{"compound": "hexagonal FeInO₃", "system": "gap: HSE06, wavelength: 589, thickness: 200", "method": "r2SCAN+U", "computed Kane energy of the transition across the least direct gap [eV]": 0.00}
{"compound": "silver(I) orthoborate", "space_group": "R-3c", "system": "gap: HSE06, wavelength: 589, thickness: 500", "method": "r2SCAN", "computed Kane energy of the transition across the least direct gap [eV]": 0.00}